Calculated properties

* chalcopyrite CuTlTe2, biaxially strained by -0.5% in the (001) plane: rev-vdW-DF2 DOS within ~0.2 eV of E_F 0.129 states/eV per atom
* rock-salt InAs, -3% strain applied along the [110] axis: HISS DOS within ~0.2 eV of E_F 0.430 states/eV per atom, average Fermi velocity 8.994 10⁵ m/s, σ_uniaxial (tensile > 0) -2.503 GPa
* tetragonal WPtAu in I4mm, #107: vdW-DF3-opt1 DOS within ~0.2 eV of E_F 0.524 states/eV per atom, average Fermi velocity 5.730 10⁵ m/s
* orthorhombic V2CuS4 in Imm2, #44: r²SCAN DOS within ~0.2 eV of E_F 0.670 states/eV per atom